First-principles data

* LiFeP [P4/nmm]: DFT-LDA electronic DOS in a window of about ±0.4 eV centered on the Fermi energy 0.517 states/eV per atom
* RbAgF₃ [Pm3̄m, cubic]: DFT (PBEsol) electronic DOS in a window of about ±0.4 eV centered on the Fermi energy 0.274 states/eV per atom
* TaWN₂ [P6̄m2, hexagonal], O_N, 5.56% O: DFT (PBE) electronic DOS in a window of about ±0.4 eV centered on the Fermi energy 0.399 states/eV per atom
* AuPd3In [Cm]: DFT (PBEsol) electronic DOS in a window of about ±0.4 eV centered on the Fermi energy 0.598 states/eV per atom
* CrNb₃S₆ [P6₃22, hexagonal], V_Cr×, 40-atom cell: DFT (PBEsol) electronic DOS in a window of about ±0.4 eV centered on the Fermi energy 0.332 states/eV per atom, spin polarization P close to the Fermi level 21.29 %, cell spin magnetic moment 7.365 μ_B, maximum local spin moment 2.438 μ_B
* Ti₂CN [R3̄m, rhombohedral], V_Ti×, 28-atom cell: vdW-DF2 electronic DOS in a window of about ±0.4 eV centered on the Fermi energy 0.220 states/eV per atom
* In2MnFeO6 [P-6m2], Sn substituting for In, 25% Sn: r2SCAN meta-GGA (remark: not the ground state) electronic DOS in a window of about ±0.4 eV centered on the Fermi energy 0.168 states/eV per atom, spin polarization P close to the Fermi level -31.26 %, cell spin magnetic moment 17.31 μ_B, maximum local spin moment 3.788 μ_B
* ScAuSi [P6̄2m, hexagonal]: DFT-LDA electronic DOS in a window of about ±0.4 eV centered on the Fermi energy 0.276 states/eV per atom
* ordered PtGe₀.₂₅Si₀.₇₅ [Pm, monoclinic], In_Si (site 3 of 3), 8.33% In: r2SCAN meta-GGA electronic DOS in a window of about ±0.4 eV centered on the Fermi energy 0.238 states/eV per atom
* Ag₃Au₅ [I4/mmm, tetragonal]: optB88-vdW electronic DOS in a window of about ±0.4 eV centered on the Fermi energy 0.257 states/eV per atom
* TaFe [Pm3̄m, cubic]: DFT (PBE) electronic DOS in a window of about ±0.4 eV centered on the Fermi energy 0.807 states/eV per atom, spin polarization P close to the Fermi level 58.19 %, maximum local spin moment 1.167 μ_B, direction-averaged ωp 5.620 eV, product of resistivity and electron mean free path, averaged over directions 7.786 10⁻¹⁶ Ω m², alloy formation energy referenced to the Im3̄m phases of tantalum and iron -176.1 meV/atom
* CaNiZnP₂ [I4̄m2, tetragonal], V_P×, 25-atom cell: r2SCAN meta-GGA electronic DOS in a window of about ±0.4 eV centered on the Fermi energy 0.432 states/eV per atom
* Mo₃B₂ [P4/mbm, tetragonal], Hᵢ×, 30-atom cell: optB86b-vdW electronic DOS in a window of about ±0.4 eV centered on the Fermi energy 0.522 states/eV per atom
* NbSi2 [P3112], Ta substituting for Nb, 1 in 9: optB88-vdW electronic DOS in a window of about ±0.4 eV centered on the Fermi energy 0.313 states/eV per atom
* Mg3Au [P63/mmc], under -0.8% of biaxial strain in the (0001) plane: DFT (PBE) electronic DOS in a window of about ±0.4 eV centered on the Fermi energy 0.301 states/eV per atom
* Cu₂MnPtS₄ [Fmm2, orthorhombic]: DFT (PBE) electronic DOS in a window of about ±0.4 eV centered on the Fermi energy 0.561 states/eV per atom, spin polarization P close to the Fermi level 19.76 %, maximum local spin moment 2.142 μ_B
* WGeSi [Amm2, orthorhombic], V_Ge× (next to 2 Ge, 3 Si and 5 W), 24-atom cell: r2SCAN+SOC electronic DOS in a window of about ±0.4 eV centered on the Fermi energy 0.330 states/eV per atom
* bcc vanadium metal: DFT (PBEsol) electronic DOS in a window of about ±0.4 eV centered on the Fermi energy 1.573 states/eV per atom, direction-averaged ωp 8.438 eV, product of resistivity and electron mean free path, averaged over directions 3.359 10⁻¹⁶ Ω m² [experiment: plasma energy = 4.92 eV (from infrared Drude fit, optical)]
* Ge5Sn [P3m1], neutral Ge vacancy (site 4 of 5), 24-atom cell: DFT (PBE) electronic DOS in a window of about ±0.4 eV centered on the Fermi energy 0.210 states/eV per atom
* Ga2NAs [P3m1], Ge substituting for As (site 1 of 4), 25% Ge: r2SCAN meta-GGA electronic DOS in a window of about ±0.4 eV centered on the Fermi energy 0.129 states/eV per atom
* Ta₂W₂S₅Se₃ [Cm, monoclinic], V_Se× (site 3 of 3), 24-atom cell: PBE+D3(BJ) electronic DOS in a window of about ±0.4 eV centered on the Fermi energy 0.386 states/eV per atom
* ZrTa₄C₅ [R3̄m, rhombohedral], B_C (site 3 of 3), 20% B: DFT (PBE) electronic DOS in a window of about ±0.4 eV centered on the Fermi energy 0.299 states/eV per atom
* Cu₃Al [P4/mmm, tetragonal]: DFT (PBE) electronic DOS in a window of about ±0.4 eV centered on the Fermi energy 0.296 states/eV per atom
* TaMoSe₂Te₂ [P3m1, trigonal], Br_Te (next to 3 Ta), 1 in 8: rev-vdW-DF2 electronic DOS in a window of about ±0.4 eV centered on the Fermi energy 0.295 states/eV per atom